Computed values

[HSE06 on r²SCAN geometries] amorphous InGaZnO4 of low density (5.53 g/cm³), O atom (bonded to 3 In and 1 Zn; 3.66 Å from the defect) at an O vacancy (charge 0; the missing O was bonded to 2 Ga and 3 Zn; nearest metals Zn at 1.7 Å, Ga at 1.7 Å, Ga at 2.3 Å, Zn at 2.4 Å and Zn at 2.5 Å) (remark: such values missed their lab check; a learned potential made the glass; the sign means little, as η is near 1): ¹⁷O quadrupole coupling C_Q (eQV_zz/h) = -3.30 MHz